DFT results

Compound & Space group & System & Theory & Remark & Result \\
\hline
bare (110) face of molybdenum & - & reaction MoO2Cl2 → MoO2Cl* + Cl* at a full inhibitor layer of thiophene (bound by thiophene → C4H4S*; 2.6 per nm²), less one molecule per cell,, supercell area 1.54 nm², p_gas = 10 Pa & transition-state theory on optB88-vdW//r²SCAN+rVV10 & not checked against measurements; the product can fall back, so it assumes a further step that takes 1 s; with estimated vibrations & log10 of the site-normalized net reaction rate in s⁻¹ at 250 °C, with competing channels neglected -4.6; log10 of the site-normalized net reaction rate in s⁻¹ at 400 °C, with competing channels neglected -3.6; log10 of the site-normalized net reaction rate in s⁻¹ at 550 °C, with competing channels neglected -2.9 \\
bare monoclinic HfO2(-111) & - & C atom (bonded to 2 C and N) of intact adsorbed aniline, coverage 0.76 per nm² & r²SCAN ΔSCF on r²SCAN+rVV10 geometries & its lab check passed, but had no case like this & C 1s BE (vs. E_vac of the adsorbate-free surface, one-point calibration to experiment) 291.30 eV \\
H at an interstitial site in low-density amorphous InGaZnO₄, ρ = 5.53 g cm⁻³ & - & structure 5, 168 atoms per cell & HISS + transition-state theory with r²SCAN prefactors & a learned potential made the glass; the activation energy is too high, to judge by measurements & log D (base 10, D in cm²/s) for the +1 charge state at 100 °C -24.0; log D (base 10, D in cm²/s) for the +1 charge state at 200 °C -19.1; log D (base 10, D in cm²/s) for the +1 charge state at 300 °C -15.9; log D (base 10, D in cm²/s) for the +1 charge state at 400 °C -13.7 \\
Sr₂TiO₄ in the Ruddlesden-Popper structure & - & (001) film at -3% biaxial strain, space group Cmce, the ideal Ruddlesden-Popper cell's axes a ≤ b, single domain at 0 K and fixed strain & LDA & the same calculation in r2SCAN+rVV10 missed its lab check & avg. static dielectric constant κ 34.9; static relative permittivity along the film normal 22.2; total (electronic + ionic) dielectric constant along a 41.2; εb(0) 41.2; static permittivity εc 22.2 \\
gallium zinc oxide (amorphous, 1 Ga per 1 Zn) & - & Zn atom (bonded to 4 O at 1.92 to 2.25 Å), defect-free, melt-quenched sample 2 & r²SCAN with semicore states & such values missed their lab check; a learned potential made the glass & C_Q(⁶⁷Zn) 31.0 MHz \\
rutile germanium(IV) oxide & P4₂/mnm, no. 136 & diffusion of interstitial H, path: the lowest for long-range travel along one line, charge +1 & r²SCAN & not checked against measurements & barrier height for migration 0.70 eV; activation volume for migration (positive when the barrier increases with pressure) -0.3 Å^3; ∂Em/∂ε_biax in the (001) plane, tensile strain positive -3 meV/%; minimum strain derivative of the migration barrier over orientations, uniaxial stress along [100] (tensile strain positive) -16 meV/%; maximum strain derivative of the migration barrier over orientations, uniaxial stress along [100] (tensile strain positive) 15 meV/% \\
α-cristobalite SiO₂(101) surface with 4.9 single silanol groups per nm² & - & band of the Si-O stretch of OH bonded to Si (mixed with the bend of OH bonded to Si; motion of the slab's own bonds; 5 modes per cell) at the reacting site before the step O-H* + HfCl4 → O-HfCl3* + HCl, 1.6 nm² surface cell & rev-vdW-DF2 & such values missed their lab check in r2SCAN+rVV10 & intensity-weighted average harmonic wavenumber 893 cm^-1 \\
boron nitride & F4̄3m, no. 216 & Sb solute atom at an B lattice site, coherent TB on (111),, rotation-type twin, total supercell charge 0 & HSE06 on r²SCAN geometries & not checked against measurements & ΔE_seg (site adjacent to the fault plane, nearest position, negative = segregation favored) -0.051 eV; minimum segregation energy among sites near the fault, negative if attractive -0.421 eV \\
crystalline AsI₃ & - & molecular crystal, SG R3̄, 2 f.u./primitive cell & r²SCAN-D4//rev-vdW-DF2 & the same calculation in rev-vdW-DF2 missed its lab check on differences between like compounds; melting and decomposition are ignored; the crystal's bond lengths may be wrong, to judge by measurements; the molecule's bonding changes as it leaves the crystal; the crystal's vibrations may need more k-points & decadic logarithm of the saturation pressure p_sat in Pa at 25 °C 1.4; decadic logarithm of the saturation pressure p_sat in Pa at 150 °C 5.3; decadic logarithm of the saturation pressure p_sat in Pa at 200 °C 6.2; decadic logarithm of the saturation pressure p_sat in Pa at 250 °C 7.0; sublimation point at 1 Torr 315 K \\
isolated neutral S–Y atom pair & - & lowest state found, E_int/Vnn, with Vnn the nuclear repulsion energy & scalar-relativistic r²SCAN & not checked against measurements & φ(r = 1.1 Å) 0.00945; φ(r = 1.2 Å) 0.00671; φ(r = 1.3 Å) 0.00475; φ(r = 1.4 Å) 0.00326; φ(r = 1.5 Å) 0.00205; φ(r = 1.6 Å) 0.00108 \\
hexagonal gallium mononitride & - & defect pair of an O dopant on a N site and a vacant Ga site (ON–VGa), charge -2, atom: Ga with 1 O at 1.90 Å and 3 N at 1.92 to 1.95 Å, 1.9 Å from the defect & r²SCAN ΔSCF & such values missed their lab check, which had only other elements & Ga 2p core-level shift relative to the perfect crystal -0.36 eV; initial-state Ga 2p binding-energy shift with respect to the pristine crystal -0.47 eV; screening contribution to the Ga 2p binding-energy shift with respect to the pristine crystal 0.11 eV \\
amorphous In-Ga-Zn oxide (In:Ga:Zn = 5:1:3) & - & O atom (bonded to 2 In, 1 Ga and 1 Zn; 2.82 Å from the defect) at an O vacancy holding two H (charge +2; as one H on metal and a hydroxyl; the missing O was bonded to 2 In and 1 Zn; nearest metals In at 2.0 Å, In at 2.1 Å, Zn at 2.3 Å, In at 3.2 Å and Zn at 3.3 Å) & LAK on r²SCAN geometries & such values missed their lab check; a learned potential made the glass & nuclear quadrupole coupling constant C_Q of ¹⁷O 2.69 MHz \\